[r2SCAN+U] PdCoRb2F6 (C2/m, monoclinic): ΔH_f = -2.36 eV/atom
[r2SCAN+rVV10] Cs3Bi2Cl9 (R-3m): ΔH_f = -1.80 eV/atom